Calculated properties

elementary step SiClI<sub>3</sub>* + * → SiClI<sub>2</sub>* + I* on CoSi<sub>2</sub>(111) with Si termination / harmonic transition-state theory on optB88-vdW//rev-vdW-DF2 (remark: the same calculation in rev-vdW-DF2 missed its lab check on barriers) / log10 k<sub>f</sub>(200 °C) in s⁻¹ 9.5 / log10 k<sub>f</sub>(300 °C) in s⁻¹ 10.2 / log10 k<sub>f</sub>(400 °C) in s⁻¹ 10.6 / log10 k<sub>b</sub> (s⁻¹ per site, unit coverages) at 300 °C -0.7 / log10 of the reactive uptake coefficient per gas-surface collision at T = 300 °C -0.6
InGaZnO<sub>4</sub> in the amorphous state, Zn atom (bonded to 5 O; to 4 O without the defect; 3.35 Å from the defect) at interstitial H (charge -1; as H on metal; nearest metals In at 1.9 Å, Ga at 2.0 Å, Zn at 2.6 Å, Ga at 3.1 Å and Zn at 3.4 Å) / DFT-r2SCAN (remark: such values missed their lab check; a learned potential made the glass; usually not the lowest form at this charge) / electric quadrupole interaction constant C_Q(⁶⁷Zn) -28.0 MHz / quadrupolar asymmetry 0.68
scission of a ring bond in cyclo[CH(O)CHCHCHCH]*, yielding CHCHCHCHCHO*, on Rh(111) / harmonic transition-state theory on r2SCAN+rVV10//rev-vdW-DF2 (remark: the same calculation in rev-vdW-DF2 missed its lab check on barriers; the slab's lower magnetic state isn't used) / log10 k<sub>f</sub>(200 °C) in s⁻¹ 6.4 / log10 k<sub>f</sub>(300 °C) in s⁻¹ 7.6 / log10 k<sub>f</sub>(400 °C) in s⁻¹ 8.4 / base-10 logarithm of the reverse reaction rate constant in s⁻¹ at 300 °C 2.4
silicon-I, complex formed by a substitutional In impurity and a substitutional In impurity (In<sub>Si</sub>–In<sub>Si</sub>), charge -1, spin 1/2, about D3d symmetry, nucleus: Si with 4 Si at 2.34 to 2.36 Å, 7.55 Å from the atom with the most spin, mean of 6 alike / DD-PBE0 on HSE06 geometries (remark: the isotropic part lacks core polarization) / Fermi-contact hyperfine coupling a for silicon-29 -4.04 MHz / anisotropic ²⁹Si hyperfine constant b (A∥ = a + 2b) -1.04 MHz
B-tantalum pentoxide (C2/c, No. 15), Ta-site Si (Si<sub>Ta</sub>) / r2SCAN with HSE06 band edges (remark: the host's gap is unsure; the carriers probably lie mostly on the host's atoms; this method missed its lab check) / (-1/+3) defect level above the top of the valence band 1.42 eV / (-1/+3) defect level below the bottom of the conduction band 3.32 eV
the gas-phase dissociative ionization e⁻ + Ni(CO)2(NMe3) → Ni(CO)(NMe3) + CO⁺ + 2 e⁻ / B2GP-PLYP-D3(BJ)//ωB97X-D3(BJ) (remark: not checked against measurements) / E<sub>th</sub> (thermochemical, 0 K) 15.45 eV
amorphous HfO<sub>2</sub> with 6.7 OH groups/nm², surface O atom (bonded to H and 3 Hf; 2.5 Å below the adsorbate-free surface's top heavy atom) beside reacted MeSO3H (split into CH3O3S (on Hf) and H (on O)), coverage 0.84 per nm² / r2SCAN ΔSCF on r2SCAN+rVV10 geometries (remark: its lab check passed, but had no case like this; one small patch, and a learned potential made the glass; other products may be lower) / binding energy E<sub>b</sub> of the oxygen 1s level with respect to the vacuum level of the surface without adsorbates (calibrated to one measured line) 536.88 eV / XPS chemical shift of O 1s from the substrate component 2.53 eV / ΔBE_initial(O 1s) vs. substrate peak 1.57 eV / O 1s XPS shift due to final-state effects, measured from the substrate's own peak 0.96 eV
Ta at the (11-23)[1-100] symmetric tilt grain boundary in hcp Ru, substituting for Ru 0.6 Å from the boundary plane, one solute atom per 0.83 nm² / DFT-r2SCAN (remark: this method missed its lab check) / segregation energy ΔE<sub>seg</sub> from a bulk Ru substitutional site (negative if bound) -0.55 eV
gaseous GeCp2, name: bis(cyclopentadienyl)germanium / ωB97M-V//ωB97X-D3(BJ) / ΔE for relaxation of the cation from the neutral geometry to a weakly bound fragment complex -0.75 eV
freestanding Hf<sub>0.5</sub>Zr<sub>0.5</sub>O<sub>2</sub> membrane with (111) faces and 4 cation layers, derived from the centrosymmetric Pbcn polymorph, indexed on a 4.9 × 5.7 × 5.2 Å cell, Hf and Zr in alternate planes, bare / one-shot HSE06 on r2SCAN+rVV10 orbitals and geometries (remark: this method missed its lab check; it may have no barrier to the lower form; only metastable; the k-mesh can miss a band edge) / ionisation potential from the bulk valence band maximum at the higher-vacuum-level face 8.53 eV / bulk-referenced ionization potential on the side with the lower vacuum level 8.40 eV
quartz (silica) (P3<sub>2</sub>21, No. 154), complex formed by Si-site P and O-site C (P<sub>Si</sub>–C<sub>O</sub>), charge +1, spin 1, about C1 symmetry, nucleus: O with 2 Si at 1.61 to 1.62 Å, 2.7 Å from the atom with the most spin / r2SCAN on HSE06 geometries (remark: in a test radical the isotropic part was over 25% off the all-electron value) / ¹⁷O isotropic hyperfine coupling constant -11.7 MHz / anisotropic ¹⁷O hyperfine coupling constant b (A∥ = a + 2b) -2.73 MHz
monoclinic zirconia, interstitial F atom (F<sub>i</sub>), net spin 1 μB at charge 0 and 0 μB at charge -1, in a metastable form at charge -1 / HISS + one-dimensional multiphonon theory with HSE06 coupling (remark: such values missed their lab check badly, and real capture can be far faster) / direct MPE electron capture cross section at 300 K (initial charge 0) 4.1e-21 cm²
δ-Al<sub>3</sub>Pd<sub>2</sub> / TASK (remark: not checked against measurements) / combined area of the spin-up and spin-down Fermi surfaces 20.4 Å⁻² / average carrier speed at the Fermi level 11.1 ×10⁵ m/s / density of states at the Fermi level 0.198 states/(eV atom)
splitting of CoH(PF<sub>2</sub>)(PF<sub>3</sub>)* into CoH(PF<sub>2</sub>)* + PF<sub>3</sub>* on the mixed aluminum/cobalt-terminated CoAl(110) surface / optB88-vdW//rev-vdW-DF2 (remark: this method puts whole depositions too far uphill) / reaction energy relative to isolated adsorbed species, without coadsorbate interactions 0.01 eV
β-silicon nitride, Si-site Zr (Zr<sub>Si</sub>), in its lowest form at each charge / DFT-r2SCAN (remark: the supercell may bias an open shell's anisotropy; not checked against measurements) / slope of defect formation energy vs. (001) biaxial tensile strain, charge state -1, Fermi level at VBM -289 meV/% / strain sensitivity of the defect formation energy under [100] uniaxial tensile stress, signed minimum over orientations (q = -1, Fermi level at VBM) -168 meV/% / upper limit over orientations of the formation energy vs. tensile strain slope, uniaxial stress along [100], charge -1, Fermi energy at the valence band edge -34 meV/%
interstitial O at the coincidence interface of tetragonal WSi2(110) with Ta-terminated WC-type TaN(0001), one solute atom per 0.71 nm², matched at 4:9 surface cells, rotated by 0.2°, TaN strained by 3.1% and 2.3% / DFT-r2SCAN (remark: this method missed its lab check; an idealized interface, with no sites tried inside the TaN; the host has moments that may be an artifact; the conductor would break within itself first) / Rice-Wang strengthening energy per solute atom (positive = strengthening, negative = embrittling), solute remaining on the TaN surface -2.76 eV / change in Griffith work of interfacial separation due to the solute, per unit area, solute on the TaN free surface after cleavage -0.62 J m-2